Computed values

DFT (r2SCAN) run on Ta₃WRu (Cmcm, No. 63) finished: field gradient Vzz (W) = -6.71 ×10²¹ V/m², field gradient's asymmetry (W) = 0.27, field gradient Vzz (Ru) = 1.78 ×10²¹ V/m², field gradient's asymmetry (Ru) = 0.70, quadrupole coupling size (Ru) = 19.8 MHz, highest NQR line (Ru) = 5.50 MHz
DFT (r2SCAN) run on AgZn₄Ga₂ (P1, No. 1) finished: nearest neighbours (Zn–Zn) = 2.49 Å, nearest neighbours (Ga–Ga) = 2.51 Å, nearest neighbours (Zn–Ga) = 2.53 Å, nearest neighbours (Ag–Zn) = 2.64 Å
r2SCAN+rVV10 run on CsBiSnCl6 (P312) finished: volume = 37.0 Å³/atom
hybrid DFT (HSE06) run on CsSr₂IO₆ (R3, No. 146) finished: calculated least direct gap = 4.31 eV, calculated band gap with spin-orbit coupling = 4.30 eV, calculated least direct gap with spin-orbit coupling = 4.32 eV
DFT (r2SCAN) run on Mg₂FeCo₃ (R3̄m, No. 166) finished: field gradient Vzz (Mg) = 0.04 ×10²¹ V/m², field gradient's asymmetry (Mg) = 0.00, quadrupole coupling size (Mg) = 0.201 MHz, highest NQR line (Mg) = 0.060 MHz, field gradient Vzz (Fe) = -9.01 ×10²¹ V/m², field gradient's asymmetry (Fe) = 0.00
r2SCAN+rVV10 run on CoS₆F₂ (P1̄, No. 2) finished: hole mass (at 9° from [1−11]) = 2.1 m_e, hole mass (at 31° from the normal to the bc plane) = 3.0 m_e, hole mass (at 15° from [011]) = 6.3 m_e
r2SCAN+U run on MgCr₂O₆ (Amm2, No. 38) finished: nearest neighbours (Cr–O) = 1.55 Å, nearest neighbours (Mg–O) = 1.99 Å
hybrid DFT (HSE06) run on MnIn₂F₅ (Pbcn, No. 60) finished: sizes of the largest moments within atomic spheres (Mn) = 4.27 μB
DFT (r2SCAN) run on Ba₂Pd (I4₁/amd, No. 141) finished: mean Bader basin volume (Ba) = 45.0 Å³, mean Bader basin volume (Pd) = 44.9 Å³
DFT (r2SCAN) run on GdCd₄O(BO₃)₃ (Cm, No. 8) finished: energy of formation = -2.23 eV/atom
hybrid DFT (HSE06) run on C₁₀H₁₀CrO₅S (P1̄, No. 2) finished: calculated least direct gap = 3.27 eV, calculated band gap with spin-orbit coupling = 3.24 eV
r2SCAN+rVV10 run on ScBr₂Cl (C2/m, No. 12) finished: energy of formation = -2.13 eV/atom